InAl2GaO6 (R3, #146), neutral indium vacancy defect (v_In), supercell size: 40 atoms
functional: HSE06
calculated widest DOS gap near the Fermi level EF: 2.865 eV
calculated electronic gap between occupied and empty levels: 1.525 eV
total magnetization of the cell: 3 μB
maximum local spin moment: 0.666 μB

β-silicon nitride
functional: HSEsol
calculated widest DOS gap near the Fermi level EF: 5.687 eV
calculated electronic gap between occupied and empty levels: 5.687 eV
measured: Si3N4 (amorphous): band gap = 5.0 eV (stoichiometric)